{"formula": "Ge₄Se₃S", "sg": "P1̄, #2", "case": "oxygen atom occupying a selenium lattice site (O_Se), chemically ordered alloy, 2i site, 3 Ge neighbors, mean bond length 2.56 Å", "xc": "DD-RSH-CAM", "shortest O–Ge bond length, q = 0 [Å]": 1.97, "displacement of O from the lattice site in charge state 0 [Å]": 0.62, "shortest O–Ge bond length, q = -2 [Å]": 1.87, "displacement of O from the lattice site in charge state -2 [Å]": 0.85}